When Mo(N(CH3)2)2 adsorbed on Mo/Si-terminated tetragonal MoSi2(110) is calculated with rev-vdW-DF2, the shortest Mo-Si distance (adsorbate Mo, surface Si) is 2.35 angstrom, the minimum Mo(ads)-Mo(surf) bond distance is 2.91 angstrom, the shortest N-Mo distance (adsorbate N, surface Mo) is 2.23 angstrom, the r(Mo–N) within the adsorbate is 2.14 angstrom and the r(C–N) within the adsorbate is 1.47 angstrom.